DFT results

With r2SCAN, we obtain for Y2WMoGe2C [Cm, #8] (+3% uniaxial strain along [001]) an energy relative to the unstrained cell of 7.541 meV/atom and a uniaxial stress, positive in tension of 4.549 GPa.
With r2SCAN, we obtain for Ca2CdPBi [Cmc2_1, #36] (-2.25% uniaxial strain along [100]) an energy relative to the unstrained cell of 3.928 meV/atom and a uniaxial stress, positive in tension of -2.009 GPa.